{"formula": "Ru5Pt2 intermetallic", "sg": "Immm, orthorhombic", "case": "(010) surface, t_film = 9.5 Å", "xc": "vdW-DF3-opt2", "electronic DOS in a window of about ±0.2 eV centered on the Fermi energy [states/eV per atom]": 1.298}
{"formula": "Y5GeTe4", "sg": "I4/m", "case": "(001) surface, 12.0 Å film", "xc": "r²SCAN", "electronic DOS in a window of about ±0.2 eV centered on the Fermi energy [states/eV per atom]": 0.494}
{"formula": "Fe2Co3Pd3 intermetallic", "sg": "P3m1, trigonal", "case": "(11-20) surface, t_film = 4.0 Å", "xc": "r²SCAN", "electronic DOS in a window of about ±0.2 eV centered on the Fermi energy [states/eV per atom]": 0.707, "spin polarisation near the Fermi level [%]": -57.28, "highest spin magnetic moment among all atomic sites [μB]": 3.267}
{"formula": "InSn intermetallic", "sg": "P-6m2, hexagonal", "xc": "rVV10", "electronic DOS in a window of about ±0.2 eV centered on the Fermi energy [states/eV per atom]": 0.488, "mean carrier speed at the Fermi energy [10⁵ m/s]": 12.43}